First-principles data

regular Si-N bond close to the interface between nitrided SiO2 and polar-face 4H-SiC, 0.3 Å into the amorphous SiO2 from interface 1, the Si face, (0001), of 4H-SiC against nitrided SiO2, total charge 0, reaction: Si-N + HF → Si-F + H-N; HISS (remark: one path at one site in one model; an end point may not be fully relaxed; more than one step, with one saddle converged; the path dips below its start; not checked against measurements); forward barrier 1.40 eV